Calculations on PtCu (space group P4/mmm) (external pressure of 3 GPa) with DFT-r2SCAN yield a DOS within ~0.2 eV of EF of 0.778 states/eV per atom and a mean Fermi velocity ⟨vF⟩ of 4.460 10⁵ m/s.

Calculations on ordered NbAs0.25P0.75 (space group Pmm2) (+2% biaxial strain parallel to (001), zero out-of-plane strain) with DFT-PBEsol yield a DOS within ~0.2 eV of EF of 0.151 states/eV per atom, a total energy per atom referenced to zero strain of 18.09 meV per atom and a direction-averaged in-plane stress σip (positive for tension) of 9.043 GPa.

Calculations on a 2D sheet of HfSTe (both in-plane lattice constants changed by +1%) with DFT-PBEsol yield a DOS within ~0.2 eV of EF of 0.188 states/eV per atom, a total energy per atom referenced to zero strain of 1.475 meV per atom and a mean in-plane 2D stress (positive = tensile) of 0.718 N/m.

With DFT-PBEsol, we obtain for PdAu (space group R-3m) (+1.2% axial strain in the [1-100] direction) (remark: doubtful: the average over energy may be far from the value at the Fermi level itself, and can even change the other way) a DOS within ~0.2 eV of EF of 0.660 states/eV per atom.

Calculations on ZrW2TiSi4 (space group Pm) with DFT-PBE yield a DOS within ~0.2 eV of EF of 0.645 states/eV per atom.

Calculations on SrNb2C2 (space group P2/m) (under biaxial strain of -1% in the (010) plane) with DFT (LDA) yield a DOS within ~0.2 eV of EF of 0.488 states/eV per atom.

Calculations on TaMoN2 (space group Pmm2) with DFT-PBE yield a DOS within ~0.2 eV of EF of 0.400 states/eV per atom and a mean Fermi velocity ⟨vF⟩ of 4.298 10⁵ m/s.

Calculations on MgPb (space group Pmma) with DFT-r2SCAN yield a DOS within ~0.2 eV of EF of 0.394 states/eV per atom and a mean Fermi velocity ⟨vF⟩ of 12.43 10⁵ m/s.

Calculations on RuO2 (space group P42/mnm) with DFT-PBEsol yield a DOS within ~0.2 eV of EF of 0.592 states/eV per atom.

Calculations on a 2D sheet of CuCrO4 with DFT-PBEsol yield a DOS within ~0.2 eV of EF of 0.438 states/eV per atom and a spin polarisation of the electronic states near the Fermi level of 29.92 %.

Calculations on Tl2SbBi (space group P4/mmm) (+2% uniaxial deformation along [001], cell otherwise fixed) with DFT-PBE yield a DOS within ~0.2 eV of EF of 0.520 states/eV per atom and a mean Fermi velocity ⟨vF⟩ of 6.414 10⁵ m/s.

With DFT (LDA), we obtain for WMoGe2Si2 (space group P4mm) a DOS within ~0.2 eV of EF of 0.178 states/eV per atom.